DFT results

With DFT (PBE), we obtain for orthorhombic CdO3Se [Pnma] (+1.6% (010) biaxial strain) an energy relative to the unstrained cell of 2.275 meV/atom and a mean in-plane stress, positive in tension of 1.548 GPa.
Calculations on monoclinic Al4N3P [Pm] (+0.5% (001) biaxial strain) with DFT (PBE) yield an energy relative to the unstrained cell of 0.526 meV/atom and a mean in-plane stress, positive in tension of 1.396 GPa.
Calculations on ilmenite-type MnSnO3 [R-3] (-2.25% biaxial strain in the (0001) plane, other dimensions held) with rigid-ion Morse (force field) yield an energy relative to the unstrained cell of 14.88 meV/atom and a mean in-plane stress, positive in tension of -9.139 GPa.
With PET-OMat-S (machine-learned potential), we obtain for In2GaSb3 [Pm] (+3% uniaxial strain along [001]) an energy relative to the unstrained cell of 6.165 meV/atom and a uniaxial stress, positive in tension of 1.939 GPa.
Calculations on a 2D form of ClITl2 (in-plane strain: +1.5%, biaxial) with rSCAN yield an energy relative to the unstrained cell of 1.871 meV/atom and a mean in-plane stress, positive in tension of 0.376 N/m.
With SevenNet-l3i5 (machine-learned potential), we obtain for a 2D form of MoS2 (in-plane strain: -0.8%, biaxial) an energy relative to the unstrained cell of 1.963 meV/atom and a mean in-plane stress, positive in tension of -1.366 N/m.
With DFT (PBEsol), we obtain for Ga2Al3PSb4 [R3m] (+1% biaxial strain in the (0001) plane) an energy relative to the unstrained cell of 1.878 meV/atom and a mean in-plane stress, positive in tension of 1.164 GPa.
Calculations on Ta2NbW2C5 [C2/m] (-0.75% uniaxial strain along [001]) with PET-OMAD-S (machine-learned potential) yield an energy relative to the unstrained cell of 0.543 meV/atom and a uniaxial stress, positive in tension of -2.074 GPa.
With PBE+D3(BJ), we obtain for monoclinic Cl2P2PtZr [Pm] (ε_[100] = +0.5%, uniaxial) an energy relative to the unstrained cell of 0.112 meV/atom and a uniaxial stress, positive in tension of 0.343 GPa.
Calculations on rhombohedral AuIn2SbSn2 [R3m] (-1.2% (0001) biaxial strain) with PET-MAD-S 1.6 (machine-learned potential) yield an energy relative to the unstrained cell of 1.335 meV/atom and a mean in-plane stress, positive in tension of -0.659 GPa.
With rigid-ion Morse (force field), we obtain for orthorhombic Ba3O9Ti2Zr [Cmm2] (-0.8% (100) biaxial strain) (remark: doubtful) an energy relative to the unstrained cell of 1.913 meV/atom and a mean in-plane stress, positive in tension of -2.877 GPa.
Calculations on monoclinic H4MgO4Zn [C2/m] (ε_[010] = -0.75%, uniaxial) with PET-OMat-S+D3(BJ) (machine-learned potential) yield an energy relative to the unstrained cell of 0.194 meV/atom and a uniaxial stress, positive in tension of -1.031 GPa.
Calculations on bismuthinite (Bi2S3) (-2.4% (001) biaxial strain) with PBE+D3(BJ) yield an energy relative to the unstrained cell of 8.254 meV/atom and a mean in-plane stress, positive in tension of -2.255 GPa.
Calculations on Zn2SnGeO6 [R3] (-1% uniaxial strain along [0001]) with rigid-ion Morse (force field) yield an energy relative to the unstrained cell of 0.764 meV/atom and a uniaxial stress, positive in tension of -2.345 GPa.
Calculations on rhombohedral Cs2FH [R-3m] (ε_[0001] = -1.2%, uniaxial) with DFT-LDA yield an energy relative to the unstrained cell of 0.247 meV/atom and a uniaxial stress, positive in tension of -0.246 GPa.
Calculations on cubic Al [Fm-3m] (+2% (001) biaxial strain, out-of-plane dimension fixed) with r2SCAN meta-GGA (remark: doubtful) yield an energy relative to the unstrained cell of 9.021 meV/atom.
Calculations on Bi3Se4Br [C2/m] (+1.6% uniaxial strain along [010], other dimensions held) with DFT (PBEsol) yield an energy relative to the unstrained cell of 1.601 meV/atom and a uniaxial stress, positive in tension of 1.163 GPa.
Calculations on monoclinic GeSi3 [C2] (-4.5% (001) biaxial strain, out-of-plane dimension fixed) with GFN1-xTB (tight binding) yield an energy relative to the unstrained cell of 58.18 meV/atom and a mean in-plane stress, positive in tension of -9.648 GPa.
With GFN1-xTB (tight binding), we obtain for a sheet of WMoS4 (+0.75% biaxial strain in its plane) an energy relative to the unstrained cell of 1.292 meV/atom and a mean in-plane stress, positive in tension of 0.894 N/m.
With DFT (PBEsol), we obtain for monoclinic K2O3PbSn [C2] (+2% (001) biaxial strain) an energy relative to the unstrained cell of 2.101 meV/atom and a mean in-plane stress, positive in tension of 0.940 GPa.
With PET-OMAD-S (machine-learned potential), we obtain for rhombohedral CN3Zr6 [R3] (ε_[0001] = +0.75%, uniaxial) an energy relative to the unstrained cell of 0.900 meV/atom and a uniaxial stress, positive in tension of 2.564 GPa.
Calculations on tetragonal CNZr2 [P4/mmm] (shear strain of +3.6% between the [110] and [001] directions) with CHGNet 0.3.0 (machine-learned potential) yield an energy relative to the unstrained cell of 3.414 meV/atom and a shear stress of 2.443 GPa.
Calculations on monoclinic CdO2Zn [Cm] (+2% (010) biaxial strain) with DFT (PBE) (remark: doubtful) yield an energy relative to the unstrained cell of 4.931 meV/atom.
With MACE-MPA-0 (machine-learned potential), we obtain for Cs2ZrBr3I3 [R3m] (+1% biaxial strain in the (0001) plane) an energy relative to the unstrained cell of 0.387 meV/atom and a mean in-plane stress, positive in tension of 0.133 GPa.